Calculated properties

formula, case, method, remark, "log₁₀ of the reaction probability per gas-surface collision at 300 °C, without blocking by the layer"
the reaction RhCl(PF3)2* → RhCl(PF3)* + PF3* on Rh(111) precovered with 5.1 H per nm², 1.57 nm² cell, harmonic transition-state theory on optB88-vdW//rev-vdW-DF2, "the same calculation in rev-vdW-DF2 missed its lab check on clean surfaces' barriers; may be too fast, as any rise to the separated fragments isn't counted", 0.0
"loss of one O atom from adsorbed RuO4 to the Ru(0001) surface, leaving RuO3* and O*, at a NH precoverage of 7.9 per nm²", supercell area of 1.02 nm², harmonic transition-state theory on RPBE//rev-vdW-DF2, "the layer rearranges into a higher form than its reference, and a lower one may exist; may be too fast, as any rise to the separated fragments isn't counted", 0.0
the reaction Cu(acac)2* → Cu(CH3C(O)CHC(CH2)O)(acac)* + H* on Al-terminated θ-CuAl2(001) precovered with 5.5 C2H5 per nm², "1.83 nm² cell, acac: acetylacetonate", harmonic transition-state theory on r2SCAN+rVV10//rev-vdW-DF2, "the same calculation in rev-vdW-DF2 missed its lab check on clean surfaces' barriers; the surface itself rearranges; the layer rearranges into a higher form than its reference, and a lower one may exist; may be too fast, as any rise to the separated fragments isn't counted", -11.4
reaction MoCp(CO)2(NO)* → Mo(CO)2(NO)* + (Cp)* on Mo(110) precovered with 1.1 (Cp) per nm², supercell area of 1.75 nm², harmonic transition-state theory on r2SCAN+rVV10//rev-vdW-DF2, "the same calculation in rev-vdW-DF2 missed its lab check on clean surfaces' barriers; DFT didn't follow the whole path; may be too fast, as any rise to the separated fragments isn't counted", 0.0
reaction Ir(EtCp)(cod)* → Ir(cod)* + (EtCp)* on Ir(111) precovered with 3.7 NH per nm², "1.61 nm² cell, cod: 1,5-cyclooctadiene", harmonic transition-state theory on rev-vdW-DF2, "this method missed its lab check on clean surfaces' barriers; the search may have missed a lower arrangement of the layer; any barrier to entering the layer is left out; the saddle is mainly another motion than the bond's breaking; may be too fast, as any rise to the separated fragments isn't counted", -7.3